Calculated properties

C$_3$NZr$_4$ (space group Pm$\bar{3}$m) by GGA-PBEsol -> incompressibility 246 GPa
intermetallic Nb$_3$MoCo$_2$ (space group Fmm2) by PET-OMat-S (machine-learned potential) -> incompressibility 205 GPa
AsGa$_4$P$_3$ (space group P$\bar{4}$3m) by GGA-PBE -> incompressibility 72 GPa
Cd2PI (space group P3m1) by GGA-PBEsol -> incompressibility 28 GPa
Pb$_2$ZrTiO$_6$ (lead zirconium titanium oxide) (space group Amm2) by MACE-MPA-0 (machine-learned potential) -> incompressibility 65 GPa; vs lab value: PbZr0.5Ti0.5O3 (alloy): bulk modulus = 76 GPa (ceramic, sample possibly porous)
CdBi$_2$O$_6$ (cadmium bismuth oxide) (space group Pmn2$_1$) by GGA-PBEsol -> incompressibility 94 GPa
Ge$_7$Si$_4$Sn (space group P3m1) by GGA-PBEsol -> incompressibility 72 GPa
Al$_4$AsPSb$_2$ (space group Cm) by GGA-PBE -> incompressibility 60 GPa
GaAlSb2 (space group Pmc21) by GGA-PBEsol -> incompressibility 53 GPa
Al$_2$As$_3$Ga$_2$Sb (space group Cm) by SevenNet-0+D3(BJ) (machine-learned potential) -> incompressibility 62 GPa
MgZnAl$_4$O$_8$ (magnesium zinc aluminum oxide) (space group F$\bar{4}$3m) by MACE-MPA-0+D3(BJ) (machine-learned potential) -> incompressibility 204 GPa
Sc$_2$TaNbO$_8$ (scandium tantalum niobium oxide) (space group C222) by GGA-PBEsol -> incompressibility 174 GPa
intermetallic SrCaMg$_4$ (space group P6$_3$mc) by MACE-MPA-0 (machine-learned potential) -> incompressibility 28 GPa
ScNbSi$_4$ (scandium niobium silicide) (space group Amm2) by SevenNet-l3i5 (machine-learned potential) -> incompressibility 136 GPa
Ge$_2$S$_4$Se$_4$SiSn (space group Pm) by PBE+D3(BJ) -> incompressibility 39 GPa
PdNiGe$_2$ (palladium nickel germanide) (space group P2$_1$/m) by MACE-MPA-0 (machine-learned potential) -> incompressibility 114 GPa